Simulation summary

B-substituted hexagonal MoSi2(10-11) (one Mo site, 4.6 Å below the Si-terminated surface), boron relaxes away from the ideal site
functional: rev-vdW-DF2
remark: metastable, as the impurity lies lower away from the site
z(B) − z(top atoms of clean surface): -3.30 Å
displacement Δr of B from its nominal lattice site: 1.31 Å
nearest B–Si separation: 2.02 Å
nearest B–Mo separation: 2.23 Å
partial charge on B from Bader analysis: -1.24 e
maximal displacement magnitude among host atoms: 0.52 Å

substitutional B at the Ti site 4.7 Å below the Si-terminated C54-TiSi2(111) surface, axis convention a < b < c, B relaxes away from the substitutional site
functional: rev-vdW-DF2
remark: the clean surface is partly reconstructed; metastable, as the impurity lies lower away from the site
z(B) − z(top atoms of clean surface): -4.79 Å
displacement Δr of B from its nominal lattice site: 1.13 Å
nearest B–Si separation: 2.10 Å
nearest B–Ti separation: 2.20 Å
partial charge on B from Bader analysis: -1.16 e
maximal displacement magnitude among host atoms: 0.56 Å

Cu(110) slab with a single B-for-Cu substitution at 2.5 Å depth
functional: rev-vdW-DF2
z(B) − z(top atoms of clean surface): -2.94 Å
displacement Δr of B from its nominal lattice site: 0.49 Å
nearest B–Cu separation: 2.10 Å
partial charge on B from Bader analysis: -0.20 e
maximal displacement magnitude among host atoms: 0.86 Å